Crystal, Space group, Case, Functional, Remark, Length of the most stretched Cu–I bond at 45% tensile strain [Å], Length of the most stretched Cu–I bond at 47.5% tensile strain [Å], Length of the most stretched Cu–I bond at 50% tensile strain [Å], Length of the most stretched Cu–I bond at 52.5% tensile strain [Å], Length of the most stretched Cu–I bond at 55% tensile strain [Å], Length of the most stretched Cu–I bond at 57.5% tensile strain [Å]
CuI, F-43m, "in tension along [100], other stresses relaxed", r²SCAN, past the first instability in r2SCAN, 2.903, 2.929, 2.956, 2.984, 3.012, 3.041